- reaction Cu(P(CH3)3)Cp(g) + 1/2 HCOOH(g) → Cu(s) + CpH(g) + P(CH3)3(g) + 1/2 CO2(g): r²SCAN+rVV10//rev-vdW-DF2 (remark: this method missed its lab check, putting depositions too far uphill) electronic reaction energy -0.28 eV, reaction free energy with each gas at 1 bar (200 °C) -0.94 eV, reaction free energy with each gas at 1 bar (300 °C) -1.06 eV, reaction free energy with each gas at 1 bar (400 °C) -1.18 eV
- amorphous In-Ga oxide (In:Ga = 1:5), O atom (bonded to 1 In and 2 Ga; to 3 Ga without the defect; 3.52 Å from the defect) at an O vacancy holding two H (charge +2; as one H on metal and a hydroxyl; the missing O was bonded to 3 Ga; nearest metals Ga at 1.8 Å, Ga at 2.1 Å, Ga at 2.1 Å, Ga at 3.1 Å and Ga at 3.6 Å): HSE06 on r²SCAN geometries (remark: such values missed their lab check; a learned potential made the glass) quadrupole coupling C_Q of ¹⁷O -4.56 MHz
- amorphous In-Ga-Zn oxide (In:Ga:Zn = 2:1:3), O atom (neighbours Zn at 1.98 Å (which has 4 O), Zn at 2.00 Å (5 O), Zn at 2.08 Å (4 O), In at 2.18 Å (5 O); 2.71 Å from the defect) at an O vacancy (charge +2; the missing O was bonded to 2 In and 1 Zn; nearest metals Zn at 2.3 Å, In at 2.3 Å, In at 2.8 Å, In at 3.1 Å and In at 3.2 Å): HSE06 on r²SCAN geometries (remark: such values missed their lab check; a learned potential made the glass) quadrupole coupling C_Q of ¹⁷O 2.01 MHz, field-gradient asymmetry η 0.40
- I loss from adsorbed CH3CH2I to give C2H5* and I* on Ir(111) after preadsorption of 1.9 C5H5 per nm², 1.61 nm² cell: rev-vdW-DF2 (remark: not checked against measurements; the layer has a lower arrangement that the search missed) reaction energy (each species adsorbed separately) -1.33 eV
- CdTe (F-43m) with Sb on 3.12% of the Te sites (4.5×10²⁰ cm⁻³), periodic array of neutral dopants, at the undoped r2SCAN+rVV10 lattice, no spin-orbit coupling: TASK on r²SCAN geometries (remark: not checked against measurements) shift of the valence band edge on doping (aligned at the host's cores) 0.162 eV, spectral weight kept by the valence band edge 81 %, share of the valence band edge on Sb 15 %, shift of the conduction band edge on doping (aligned at the host's cores) 0.056 eV, spectral weight kept by the conduction band edge 99 %, share of the conduction band edge on Sb 1.3 %
- amorphous indium zinc oxide with an atomic In:Zn ratio of 2:1, Zn atom (bonded to 4 O; 3.66 Å from the defect) at an O vacancy holding two H (charge +2; as one H on metal and a hydroxyl; the missing O was bonded to 1 In and 2 Zn; nearest metals Zn at 1.7 Å, In at 2.1 Å, Zn at 2.5 Å, In at 3.4 Å and In at 3.5 Å): r2SCAN meta-GGA (remark: such values missed their lab check; a learned potential made the glass) quadrupole coupling C_Q of ⁶⁷Zn -13.5 MHz, field-gradient asymmetry η 0.55
- RuAl (Pm-3m, cubic), Ti_Al–Ti_Al defect pair, CsCl type structure, 108-site supercell, 5.20 Å apart, on lattice sites 5.17 Å apart, sharing 1 host neighbour: RPBE on rescaled r²SCAN geometries (remark: not checked against measurements) binding energy (positive if they attract) -0.037 eV
- a Ga vacancy with added 3 H near the interface of Al2O3 on GaN(0001), 0.8 Å into the GaN from interface 1, the Ga face, (0001), of GaN against Al2O3: r2SCAN meta-GGA (remark: one site in one model; one charge is only metastable; includes a wider rearrangement of the stack; the same calculation in HSE06 missed its lab check) transition level above valence band of GaN (+2/+1) -1.31 eV
- a-Ga2O3, Ga atom (bonded to 4 O; 2.63 Å from the defect) at an O vacancy holding one H (charge +1; as H on metal; the missing O was bonded to 3 Ga; nearest metals Ga at 1.6 Å, Ga at 2.8 Å, Ga at 3.0 Å, Ga at 3.1 Å and Ga at 3.3 Å): LAK on r²SCAN geometries (remark: such values missed their lab check; a learned potential made the glass) quadrupole coupling C_Q of ⁷¹Ga 17.1 MHz
- solid Ga(C8H7F3NO2)3 (C8H7F3NO2 has SMILES Cc1nc(C=C([O-])C(F)(F)F)oc1C), molecular crystal, space group Pbca, 8 formula units per primitive cell, hypothetical packing copied from the Al analogue: rev-vdW-DF2 density 1.680 g/cm³, shortest lattice constant 16.627 Å, middle lattice constant 17.817 Å, longest lattice constant 18.365 Å
- W(110), with half a layer of O in threefold hollows (2×1), C atom (in C6H18HfN3; bonded to 3 H and N; one of 6 alike) of the adsorbed product of the step Hf(NMe2)4 → Hf(NMe2)3* + NMe2*, coverage 0.88 per nm²: RPBE ΔSCF on r²SCAN+rVV10 geometries (remark: its lab check passed, but had no case like this; the product may have lower forms) core-level C 1s binding energy (from the Fermi level, calibrated to one measured line) 285.33 eV
- hexagonal La2O3, antimony-on-lanthanum substitution, net spin 0 μB at charge +2 and 1 μB at charge +1, in a metastable form at charge +2: HSE06 hybrid DFT (remark: one charge is never the lowest (negative U); such values missed their lab check) relaxation energy (charge +2, from the geometry of charge +1) 1.30 eV, Huang Rhys factor (charge +2, from the geometry of charge +1) 55, effective phonon energy (charge +2, along the +2/+1 configuration coordinate) 20 meV, relaxation energy (charge +1, from the geometry of charge +2) 1.81 eV, Huang Rhys factor (charge +1, from the geometry of charge +2) 60, effective phonon energy (charge +1, along the +2/+1 configuration coordinate) 27 meV
- *AlI2 → *AlI + *I on NiAl(100) (Al-terminated): rev-vdW-DF2 (remark: this method puts whole depositions too far uphill; an adsorbate has partly split) reaction energy (each species adsorbed separately) -0.54 eV
- amorphous gallium zinc oxide with an atomic Ga:Zn ratio of 1:2, O atom (bonded to 1 Ga and 3 Zn; to 1 Ga and 2 Zn without the defect; 2.42 Å from the defect) at an O vacancy (charge +2; the missing O was bonded to 2 Ga and 2 Zn; nearest metals Zn at 2.1 Å, Ga at 2.2 Å, Ga at 2.5 Å, Zn at 2.6 Å and Zn at 3.1 Å): HSE06 on r²SCAN geometries (remark: such values missed their lab check; a learned potential made the glass; includes a lasting rearrangement of the glass) quadrupole coupling C_Q of ¹⁷O -2.77 MHz
- gas-phase ion-pair formation e⁻ + InCl2(SMe) → InCl2⁻ + SMe⁺ (rearranged) + e⁻: PBE0-D3(BJ)//ωB97X-D3(BJ) (remark: not checked against measurements) thermochemical threshold energy at 0 K 7.50 eV
- β-Si3N4 (0001) with surface densities of 6.0 nm⁻² for NH2 and 6.0 nm⁻² for NH, N atom (in a molecule with no bond to the surface; bonded to 2 C and W; one of 2 alike) of intact adsorbed W(NtBu)2(NMe2)2, coverage 0.67 per nm²: r²SCAN ΔSCF on r²SCAN+rVV10 geometries (remark: not checked against measurements) core-level N 1s binding-energy shift (relative to N bonded to 2 C and W in gaseous W(NtBu)2(NMe2)2) -0.73 eV, initial-state part of the N 1s shift (relative to N bonded to 2 C and W in gaseous W(NtBu)2(NMe2)2) 0.04 eV, final-state (screening) part of the N 1s shift (relative to N bonded to 2 C and W in gaseous W(NtBu)2(NMe2)2) -0.77 eV
- cuprite (Cu2O), chlorine-on-oxygen substitution complexed with an interstitial hydrogen atom, charge -2: r2SCAN meta-GGA Bader charge of Cu (one atom 2.9 Å from the defect's centre, the higher in value of 2 sorts there) 0.58 e, Bader charge of O (one atom 3.2 Å from the defect's centre) -1.10 e, Bader charge of Cu (mean over 2 atoms 4.2 Å from the defect's centre) 0.59 e, Bader charge of Cu (mean over 2 atoms 4.4 Å from the defect's centre) 0.18 e, Bader charge of Cu (mean over 2 atoms 4.5 Å from the defect's centre) 0.58 e, Bader charge of O (one atom 4.9 Å from the defect's centre) -1.10 e
- Sn at the Ru/Ti coincidence interface (Ru(0001) ∥ Ti(0001)), most stable site, one solute atom per 1.01 nm², matched at 16:13 surface cells, rotated by 13.9°, Ti strained by 2.2% and 2.2%: r2SCAN meta-GGA (remark: an idealized interface, with no sites tried inside the Ti) shortest Sn-Ru distance from the solute 2.71 Å, shortest Sn-Ti distance from the solute 2.80 Å, Hirshfeld magnetic moment of the Sn solute 0.00 μB, Voronoi volume of the Sn solute 15.3 Å³
- short-circuited Au/PbZr0.5Ti0.5O3/Au heterostructure (tetragonal P4mm film, all layers (001)-oriented), 16 cation planes thick, ending in (Zr,Ti)O2 below and PbO above, ordered alloy, fcc Au strained to fit the film, abrupt single-domain model: PBEsol with a finer k-mesh on r²SCAN+rVV10 geometries (remark: not checked against measurements) energy difference between the polarities (polarized up minus down) -0.61 J/m²
- adsorbate-free Ru(0001), O atom (bonded to C and Hf) of intact adsorbed Hf(OtBu)4, coverage 0.63 per nm²: RPBE ΔSCF on r²SCAN+rVV10 geometries (remark: its lab check passed, but had no case like this) core-level O 1s binding energy (from the Fermi level, calibrated to one measured line) 530.83 eV
- 4H-SiC (P6_3mc, hexagonal), gold-on-silicon substitution, 4H polytype, charge -1, spin 1, on the hexagonal site of Si, about Cs symmetry, nucleus: Au with 4 C at 2.13 to 2.14 Å, part of the defect and with the most spin: PBEsol on HSE06 geometries (remark: transition-metal guests' couplings missed their lab check; the ground state is unsure; the orbital term is left out, and may be large) isotropic ¹⁹⁷Au hyperfine coupling a -30.5 MHz, axial ¹⁹⁷Au hyperfine coupling b (A∥ = a + 2b) -10.2 MHz
- hydroxylated monoclinic HfO2(-111), with 2.3 terminal OH and 2.3 bridging OH per nm², surface Hf atom (bonded to 6 O, and to Cl of the adsorbate; 1.5 Å below the adsorbate-free surface's top heavy atom; one of 2 alike) beside reacted SiMe2Cl2 (split into C2H6ClSi (on Hf and O) and Cl (on Hf)), coverage 0.76 per nm²: PBEsol ΔSCF on r²SCAN+rVV10 geometries (remark: its lab check passed, but had no case like this; other products may be lower; less sure for a transition metal in a compound) core-level Hf 4f7/2 binding-energy shift (relative to the substrate's own line) 0.08 eV
- adsorbate-free Al(111), W atom (in Cl4W; bonded to 4 Cl, and to 4 Al of the surface) of the adsorbed product of the step WCl5 → WCl4* + Cl*, coverage 0.91 per nm²: r²SCAN ΔSCF on r²SCAN+rVV10 geometries (remark: not checked against measurements; the product may have lower forms; about the mean of a spin-split line; less sure for a transition metal in a compound) core-level W 4f7/2 binding-energy shift (relative to W bonded to 6 F in gaseous WF6, after adding the adsorbate-free surface's work function) -10.23 eV, initial-state part of the W 4f7/2 shift (relative to W bonded to 6 F in gaseous WF6, after adding the adsorbate-free surface's work function) -5.88 eV, final-state (screening) part of the W 4f7/2 shift (relative to W bonded to 6 F in gaseous WF6, after adding the adsorbate-free surface's work function) -4.35 eV
- the gas-phase reaction Si(OCH3)3(CH2CH2CH3) + SiCl(OSiH3)3 → SiCl(OCH3)2(CH2CH2CH3) + Si(OCH3)(OSiH3)3, second reactant: a molecular model of a chloride; surface modeled: silica: PBE0-D3(BJ)//ωB97X-D3(BJ) (remark: not checked against measurements) reaction enthalpy at 298 K -16.9 kJ/mol